compound, symmetry, system, theory, remark, result, measured
Bi2Ca3O(110) surface, "Cmcm, no. 63", -, r2SCAN+rVV10, -, surface energy 0.7 J/m², -
tau-boride Al3Co20B6, -, -, DFT-PBEsol, -, net spin moment 0.6 μB per atom, saturation moment per atom = 0.41 μB (Cr23C6 type)
BaZrF6, Fm-3m, -, DFT-r2SCAN, -, shear modulus μ 14 GPa; elastic modulus 38 GPa, -
IrHf3C2, "P63/mmc, no. 194", -, DFT-r2SCAN, -, shear modulus μ 117 GPa; elastic modulus 297 GPa, -
ordered Hg0.2Cd0.8Te, "R3m, no. 160", -, HSE06+D3, -, net spin moment 0.0 μB per atom, -
TaInS4, "P21/c, no. 14", -, HSE06+D3, -, calculated Eg (direct) 1.17 eV; mass per unit volume 5.79 g/cm³, -
BiP2O6F, "P21, no. 4", -, r2SCAN+rVV10, -, V/N 14 Å³ per atom, -
Zn2HfGeO6, R3, -, r2SCAN+rVV10, -, mass per unit volume 7.62 g/cm³; E_hull (compound itself excluded from the hull) 81 meV atom⁻¹; atomisation energy per atom 5.47 eV per atom, -
CuSrSb2O5, "P-3, no. 147", -, DFT-r2SCAN, -, calculated E_gap 0.0 eV, -
PdNiF4, "P21/c, no. 14", -, r2SCAN+U, -, heat of formation -1.9 eV per atom, -
MoTiCrO6, "P42nm, no. 102", -, r2SCAN+U, -, V/N 11 Å³ per atom, -
Pd6NiTe, "Fm-3m, no. 225", "u: 3.5, double counting: fixed, bands: pbesol, kelvin: 600", PBEsol+DMFT at 600 K with U = 3.5 eV and a fixed double counting, -, "minimum of the magnetic-ion character at the VBM and at the CBM (DMFT, 0 if gapless or if the gap is set by a wide band) 0.00 %", -
BaRu2O7, Ama2, -, DFT-r2SCAN, -, mass per unit volume 5.67 g/cm³; E_hull (compound itself excluded from the hull) 189 meV atom⁻¹; atomisation energy per atom 4.77 eV per atom, -
CrMgS2, "C2/c, no. 15", -, DFT-r2SCAN, -, calculated E_gap 0.2 eV, -
InWCa3As5, "Cm, no. 8", no spin, DFT-r2SCAN, -, V/N 25 Å³ per atom, -
CoLa2Sb3, "P4mm, no. 99", -, r2SCAN+rVV10, the magnetic order is undecided, largest site-resolved magnetic moment 1.46 μ_B; μ_0M_s 0.10 T; modulus of the electron spin polarization P(EF) 22 %; energy advantage of parallel spin alignment over the best alternative arrangement 0.0 meV per magnetic atom, -
MoIrAl3, Pm-3m, -, DFT-r2SCAN, -, mass per unit volume 8.18 g/cm³; E_hull (compound itself excluded from the hull) 150 meV atom⁻¹; atomisation energy per atom 5.21 eV per atom; DOS(EF) 0.59 per eV per atom, -
Mo3O5, "P-1, no. 2", -, DFT-HSE06, -, calculated E_gap 0.9 eV, -
Bi2GaLi3(011) surface, "Ibam, no. 72", -, r2SCAN+rVV10, -, surface energy 0.5 J/m², -
NiPdB, Pmn21, -, DFT-r2SCAN, -, heat of formation -0.2 eV per atom, -
Zr3Si, I-4, -, revTPSS, -, net spin moment 0.0 μB per atom, -
MnV3O, "P4/mmm, no. 123", -, PBEsol+DMFT at 600 K with a fixed double counting, -, "minimum of the magnetic-ion character at the VBM and at the CBM (DMFT, 0 if gapless or if the gap is set by a wide band) 0.00 %", -
Ba3NF3, "P21/m, no. 11", -, "diffusion Monte Carlo on cohesion (with LDA's fixed nodes, against r2SCAN)", -, DMC correction to E_coh -0.05 eV per atom, -
GeF4, Cmce, no spin, r2SCAN+rVV10, -, heat of formation -2.6 eV per atom, -